DFT results

compound	symmetry	method	remark	hole effective mass mh* harmonically averaged over directions [m0]
Hf1 S6 Se2 Zr3	P3m1, no. 156	optB88-vdW	doubtful: the gap is so narrow that the bands may be inverted	0.252